Computed values

Q: What does PBEsol + a wind-force scattering model give for the exchange of a host Ru atom with a neighboring Ru vacancy in Ru₂Al₃ in I4/mmm, #139 (3.02 Å jump with fractional vector 0, 0, -0.21) (remark: the same calculation in r2SCAN missed its lab check; its sign is often wrong in transition metals)?
A: The electromigration wind-force coefficient K, Z*_wind × ρ, with j parallel to the jump vector (negative = force in the direction of electron flow) is -361 uOhm cm.

Q: What does LAK + a wind-force scattering model give for the exchange of a host Ni atom with a neighboring Ni vacancy in NiSi in Pnma, #62 (2.69 Å jump with fractional vector -0.02, -0.5, -0.38) (remark: the same calculation in r2SCAN missed its lab check; its sign is often wrong in transition metals)?
A: The electromigration wind-force coefficient K, Z*_wind × ρ, with j parallel to the jump vector (negative = force in the direction of electron flow) is -183 uOhm cm.